Simulation summary

A He interstitial (He_i) in zircon-type BiVO4 was studied in r2SCAN, where its binding energy for single-He insertion equals -0.74 eV, its ΔV_rel(He_i) equals 3.6 Å³ and its net spin moment change of the simulation cell after inserting one helium atom equals 0.00 Bohr magnetons.
Within r2SCAN, Hf12Os9Au5 in Cmmm, No. 65 is found to have a net magnetic moment μ of 0.0 Bohr magnetons per atom.
Within r²SCAN+rVV10, a neutral Se vacancy in Sr3MgCdAs2Se2 in P63mc (Se-rich) is found to have an E_f of 5.2 eV.
Within r²SCAN+U+rVV10, AgCoO2 in P63/mmc, No. 194 is found to have a net magnetic moment μ of 0.0 Bohr magnetons per atom.
Within r2SCAN, Cs2RbLuH6 in I4/m, No. 87 is found to have a net magnetic moment μ of 0.0 Bohr magnetons per atom.
Interstitial H in ScMoB4 in Pbam was studied in the study of a defect (r²SCAN+rVV10, against HSE06's band edges), where its E_form (mid-gap Fermi level, growth conditions favoring the defect) equals 1.65 eV.
Within r²SCAN+U+rVV10, WMo2O8 in C2/m, No. 12 is found to have a shear modulus of 34 GPa and an elastic modulus of 78 GPa.
LiMnO4 in Cmcm, No. 63 was studied in r2SCAN, where its theoretical density equals 2.93 g/cm3, its E_compound − E_competing phases equals 146 meV atom⁻¹ and its E_coh equals 4.20 eV per atom.